DFT results

Within HISS, Ag2CuAsS4 (Pmn21) is found to have a calculated band gap by HISS of 1.70 eV and a calculated excess of the least direct gap over the band gap by HISS of 0.00 eV.

In the lab, PdTe2 (P-3m1) shows a formation enthalpy of -75.75 kJ/mol (298.15 K, solution calorimetry). Within vdW-DF3-opt2, palladium ditelluride (PdTe2) (P-3m1) is found to have an energy of formation of -0.34 eV/atom.

Zr8C4N3 (C2/m) was studied in r²SCAN, where its shear modulus equals 154 GPa and its Young's modulus equals 374 GPa.

The (001) surface of V5Ge2B (I4/mcm) was studied in r²SCAN, where its surface energy equals 2.02 J/m2.

Within r²SCAN, stannite Ag2ZnSiS4 is found to have an energy of formation of -0.58 eV/atom.

EuB2S4 (P21/c) was studied in r²SCAN, where its depth of absorption at 30.4 nm by TDDFT equals 54.6 nm, its depth of absorption at 58.4 nm by TDDFT equals 12.5 nm, its reflectance at 30.4 nm by TDDFT equals 0.56 % and its reflectance at 58.4 nm by TDDFT equals 9.2 %.

SrGeSe2 (P21/c) (temperature: 300, grain: 20) was studied in r²SCAN, where its lattice thermal conductivity in its best direction at 300 K by the Boltzmann equation in r2SCAN equals 1.03 W/(m K), its mean lattice thermal conductivity with one isotope of each element at 300 K by the Boltzmann equation in r2SCAN equals 0.85 W/(m K), its share of the heat-carrying phonons' scattering that is by four-phonon collisions at 300 K by the Boltzmann equation in r2SCAN equals 21.3 %, its free path beyond which half of the heat is carried at 300 K by the Boltzmann equation in r2SCAN equals 4.5 nm, its lattice thermal conductivity along a at 300 K by the Boltzmann equation in r2SCAN equals 0.78 W/(m K) and its lattice thermal conductivity along b at 300 K by the Boltzmann equation in r2SCAN equals 0.70 W/(m K).

Within r²SCAN, CaO3 (Aea2) is found to have a calculated Kane energy of the transition across the least direct gap of 0.00 eV.

Pa5Zn (C2/m) was studied in r²SCAN, where its energy of formation equals -0.01 eV/atom.

Sr2MgH6 (P-3m1) was studied in r2SCAN+rVV10, where its energy of formation equals -0.57 eV/atom.

Measurements on MgAl2O4 (Fd-3m) find a bulk modulus of 203.1 GPa (spinel, isotropic polycrystalline average). Within r2SCAN+rVV10, MgAl2O4 spinel (Fd-3m) is found to have a bulk modulus of 203 GPa.

Na6HgBi5 (Cmmm) was studied in r²SCAN, where its energy of formation equals -0.37 eV/atom.

Within HSE, Ca6HfO8 (Fm-3m) is found to have a highest vibration at Γ, without the longitudinal shift, in HSE06 of 625 cm⁻¹, a strength of the strongest infrared line in HSE06 of 5826 km/mol per formula unit, a strength per volume of all the infrared lines in HSE06 of 47.61 km/mol per Å³, a share of the strongest infrared line in the strength of all, in HSE06 of 56 % and a frequency of the strongest infrared line in HSE06 of 284 cm⁻¹.

Within r2SCAN+DMFT at 600 K with a fixed double counting, Co3Pt5 (Cmmm) is found to have a resistivity's change with a tenth of the assumed scattering rate of 26 % and a paramagnet's electronic thermal conductivity at 600 K by DMFT of 40.1 W/(m K).

CaLaFeTaO6 (Pc) was studied in HSE, where its calculated band gap equals 2.92 eV.

The (10-14) surface of Li2Ta4O11 (R-3c) was studied in r²SCAN, where its ionization energy equals 5.92 eV.